single Mo adatom on clean TaC(100) | rev-vdW-DF2 (remark: the same calculation in r2SCAN+rVV10 missed its lab check on barriers) | lowest hopping diffusion barrier: 0.165 eV
a single W adatom on Si(111), with one Cl on each top Si atom | DFT (PBEsol) (remark: the same calculation in r2SCAN+rVV10 missed its lab check on barriers; a lower route may have been missed) | lowest hopping diffusion barrier: 1.963 eV
individual Nb adatom on monolayer graphene | DFT (PBEsol) (remark: the same calculation in r2SCAN+rVV10 missed its lab check on barriers; assumes that the spin changes freely along the path; functionals disagree on its spin) | lowest hopping diffusion barrier: 0.587 eV
lone Rh adatom on an Mg-doped Rh(111) surface (1/4 of top-layer sites substituted) | r2SCAN+rVV10 (remark: not checked against measurements; the slab's magnetism may be an artefact; the added element's arrangement is assumed) | lowest hopping diffusion barrier: 0.844 eV
a single Cu adatom on one layer of pseudomorphic Pd on Ru(0001) | RPBE (remark: not checked against measurements; the added element's arrangement is assumed) | lowest hopping diffusion barrier: 0.080 eV
single Co adatom on the Ir(100) surface | r2SCAN+rVV10 (remark: this method missed its lab check on barriers) | lowest hopping diffusion barrier: 0.920 eV
single Co adatom on Si-substituted Cu(100) (Si in 1/4 of the top layer) | r2SCAN+rVV10 (remark: not checked against measurements; the adatom is metastable, as it's lower once it enters or rearranges the surface; the added element's arrangement is assumed) | lowest hopping diffusion barrier: 0.947 eV | E_a (exchange mechanism, adatom with surface atom): 0.310 eV
single W adatom on Ni-substituted Mo(110) (Ni in 1/4 of the top layer) | r2SCAN+rVV10 (remark: not checked against measurements; the added element's arrangement is assumed) | lowest hopping diffusion barrier: 1.327 eV | E_a (exchange mechanism, adatom with surface atom): 1.153 eV
single Ru adatom on Al-substituted W(110) (Al in 1/4 of the top layer) | r2SCAN+rVV10 (remark: not checked against measurements; the added element's arrangement is assumed) | lowest hopping diffusion barrier: 1.201 eV
a single Mo adatom on monolayer WSe2 | r2SCAN+rVV10 (remark: this method missed its lab check on barriers) | lowest hopping diffusion barrier: 0.066 eV
single Pt adatom on the Ta(110) surface | RPBE (remark: the same calculation in r2SCAN+rVV10 missed its lab check on barriers) | lowest hopping diffusion barrier: 0.610 eV
single Ti adatom on the Al(111) surface | r2SCAN+rVV10 (remark: this method missed its lab check on barriers) | lowest hopping diffusion barrier: 0.139 eV
single Sn atom adsorbed on monolayer MoS2 | HSE06//r2SCAN+rVV10 (remark: the same calculation in r2SCAN+rVV10 missed its lab check on barriers; functionals disagree on its spin) | lowest hopping diffusion barrier: 0.177 eV
single aluminum adatom on the (111) surface of TiN with a full monolayer of oxygen where the next nitrogen layer would be | r2SCAN+rVV10 (remark: this method missed its lab check on barriers; an idealized termination) | lowest hopping diffusion barrier: 0.679 eV
single Mo adatom on bare CoSi2(111), ending in a Si-Co-Si trilayer | rev-vdW-DF2 (remark: the same calculation in r2SCAN+rVV10 missed its lab check on barriers) | lowest hopping diffusion barrier: 2.471 eV
single Pt_ad on clean Al2O3(0001) (α phase) | rev-vdW-DF2 (remark: the same calculation in r2SCAN+rVV10 missed its lab check on barriers) | lowest hopping diffusion barrier: 0.591 eV